| Formula | Case | Functional | Remark | Initial-state Zn 1s binding-energy shift (relative to its element's mean in the defect-free film) [eV] | Initial-state Zn 1s binding-energy shift (relative to the same atom without the defect) [eV] |
|---|---|---|---|---|---|
| amorphous ternary oxide containing indium and zinc in a mole ratio of 1 to 3 | Zn atom (bonded to 4 O; 3.36 Å from the defect) at interstitial H (charge -1; as H on metal; nearest metals In at 1.8 Å, Zn at 2.5 Å, Zn at 2.6 Å, Zn at 2.7 Å and Zn at 3.2 Å) | r²SCAN | not checked against measurements; a learned potential made the glass; usually not the lowest form at this charge; without the cell's charged background, about 0.2 eV higher per unit of positive charge; with the core hole its sign may differ | -0.74 | -0.36 |
| amorphous ternary oxide containing indium and zinc in a mole ratio of 1 to 2 | Zn atom (bonded to 3 O; to 4 O without the defect; 1.59 Å from the defect) at an O vacancy with one H 2.9 Å away (charge -1; as H on metal; the missing O was bonded to 4 Zn; the metals nearest to the vacant site are Zn at 1.5 Å, Zn at 1.6 Å, Zn at 1.8 Å, Zn at 2.3 Å and Zn at 3.2 Å) | r²SCAN | not checked against measurements; a learned potential made the glass; it may ionize in a larger cell; metals trap two of the electrons, and in HSE06 such forms are almost never as stable as charge +1; without the cell's charged background, about 0.2 eV higher per unit of positive charge; with the core hole its sign may differ | 0.54 | 0.61 |